Simulation summary

Crystal, System, Method, Remark, Bond distance R(Cu–H) [Å], Shortest Cu–Cu bond [Å], Longest Cu-Cu bond distance [Å], Length of the Cu-Si bond to the adsorbed species [Å]
bare Cu(100), "surface Cu atom (bonded to H and 8 Cu, and to Si of the adsorbate; 0.1 Å above the adsorbate-free surface's top heavy atom) beside reacted SiH2I2 (split into SiH2 (on Cu) and 2 × I (on Cu)), coverage 0.99 per nm²", r²SCAN+rVV10, other products may be lower, 1.64, 2.47, 2.65, 2.32